DFT results

Task: estimate the r2SCAN+rVV10 result for Zr2Nb2C3 (space group C2/m, #12).
Answer: density of states within about 0.2 eV of the Fermi level 0.297 states/eV per atom

Q: What does DFT-HSE06 give for ZrSe (space group P-62m, #189)?
A: The density of states within about 0.2 eV of the Fermi level is 0.216 states/eV per atom.

Task: estimate the DFT-r2SCAN result for NiCo6Ag (space group P4/mmm, #123) (pressurized to 6 GPa).
Answer: density of states within about 0.2 eV of the Fermi level 0.739 states/eV per atom, spin polarisation near the Fermi level -66.58 % and largest spin moment on one atom 2.004 μB

Task: estimate the WC result for SrIr3Ga2 (space group P6/mmm) (remark: doubtful).
Answer: density of states within about 0.2 eV of the Fermi level 0.525 states/eV per atom

Task: estimate the DFT-r2SCAN result for Sc4Pt2AuNi (space group R-3m) (at 8 GPa).
Answer: density of states within about 0.2 eV of the Fermi level 0.573 states/eV per atom

Task: estimate the BLYP result for TiPtSi2 (space group Pmmm).
Answer: density of states within about 0.2 eV of the Fermi level 0.556 states/eV per atom and mean Fermi velocity 4.562 10⁵ m/s

Q: What does DFT-r2SCAN give for TbPtC2 (space group Amm2, #38) (remark: doubtful: the cells may be in different spin or electronic states, so their differences needn't come from the stated change)?
A: The density of states within about 0.2 eV of the Fermi level is 1.174 states/eV per atom, the mean Fermi velocity is 1.038 10⁵ m/s, the spin polarisation near the Fermi level is -84.79 % and the largest spin moment on one atom is 5.687 μB.

Task: estimate the TASK result for TiPd2 (space group I4/mmm, #139) (ε_[100] = +1.5%, uniaxial).
Answer: density of states within about 0.2 eV of the Fermi level 0.540 states/eV per atom and mean Fermi velocity 3.922 10⁵ m/s